Calculated properties

We ran r2SCAN on monoclinic Cu2SiS3 (space group Cc) and found that its max. EO coefficient rij is 3.07 pm/V, its maximum electro-optic figure of merit n³r is 69.0 pm/V and its maximum n³r/ε with ε along the applied field is 7.14 pm/V.

We ran r2SCAN on zinc-blende beryllium polonide (space group F-43m) and found that its max. EO coefficient rij is 1.05 pm/V, its maximum electro-optic figure of merit n³r is 25.6 pm/V, its maximum n³r/ε with ε along the applied field is 2.63 pm/V and its refractive index is 2.894.

We ran r2SCAN on InP4N7 (space group Pmn21) and found that its max. EO coefficient rij is 2.50 pm/V, its maximum electro-optic figure of merit n³r is 26.3 pm/V and its maximum n³r/ε with ε along the applied field is 1.87 pm/V.

We ran r2SCAN on CuBSe2 (space group Pna2_1) and found that its max. EO coefficient rij is 0.60 pm/V, its maximum electro-optic figure of merit n³r is 15.3 pm/V and its maximum n³r/ε with ε along the applied field is 1.55 pm/V.

We ran r2SCAN on CsAsF4 (space group P21) and found that its max. EO coefficient rij is 1.04 pm/V, its maximum electro-optic figure of merit n³r is 3.24 pm/V and its maximum n³r/ε with ε along the applied field is 0.68 pm/V.

When ordered RuAs0.5P1.5 (space group Pm) is calculated with r2SCAN, the max. EO coefficient rij is 1.22 pm/V, the maximum electro-optic figure of merit n³r is 98.0 pm/V and the maximum n³r/ε with ε along the applied field is 3.47 pm/V.

When magnesium telluride (space group R3m) is calculated with r²SCAN and r²SCAN+rVV10, the max. EO coefficient rij is 0.93 pm/V, the maximum electro-optic figure of merit n³r is 10.4 pm/V and the maximum n³r/ε with ε along the applied field is 1.41 pm/V.

We ran r2SCAN on V5Rb3O14 (space group P31m) and found that its max. EO coefficient rij is 16.0 pm/V, its maximum electro-optic figure of merit n³r is 117 pm/V and its maximum n³r/ε with ε along the applied field is 8.45 pm/V.